WTiS<sub>2</sub>Se<sub>2</sub> (space group P3m1, trigonal) was studied in rev-vdW-DF2, where its a equals 3.348 angstrom, its cell length c equals 12.18 angstrom, its ρ equals 6.376 g/cm3, its mean nearest-neighbor separation equals 2.462 angstrom, its smallest first-neighbour distance of selenium equals 2.547 angstrom and its longest Se–X distance (X = first-shell neighbor) equals 2.576 angstrom.
SnSi7Ge8 (space group P-4m2) (at 4 GPa) was studied in PBEsol, where its a equals 3.905 angstrom, its cell length c equals 22.07 angstrom, its ρ equals 4.422 g/cm3, its mean nearest-neighbor separation equals 2.379 angstrom, its smallest first-neighbour distance of tin equals 2.540 angstrom and its longest Sn–X distance (X = first-shell neighbor) equals 2.540 angstrom.
Within r²SCAN, Ge7Si (space group Cmm2) (+1% biaxial strain in the (001) plane) is found to have an a of 8.022 angstrom, a b-axis lattice constant of 13.26 angstrom, a cell length c of 6.851 angstrom, a ρ of 4.891 g/cm3, a mean nearest-neighbor separation of 2.429 angstrom and a smallest first-neighbour distance of germanium of 2.400 angstrom.
Si<sub>2</sub>CGe (space group Cm, monoclinic) was studied in PBEsol (remark: doubtful), where its a equals 18.53 angstrom and its b-axis lattice constant equals 3.402 angstrom.